| formula | system | theory | silicon height increase Δh at 7.89 fs [Å] | silicon height increase Δh at 15.16 fs [Å] | silicon height increase Δh at 23.26 fs [Å] | silicon height increase Δh at 34 fs [Å] | silicon height increase Δh at 46.1 fs [Å] | silicon height increase Δh at 61.23 fs [Å] |
|---|---|---|---|---|---|---|---|---|
| pristine Si(100) in the p(2×2) asymmetric-dimer structure | recoil ejection of Si from the surface, kick 25° from the outward normal at a random open azimuth to the Si atom, which has 3 Si-Si bonds to the surface and is outermost, 1.18 nm² cell at 0 K, one trajectory after a recoil of 9.555 eV | r2SCAN molecular dynamics | 0.57 | 1.05 | 1.52 | 2.04 | 2.53 | 3.04 |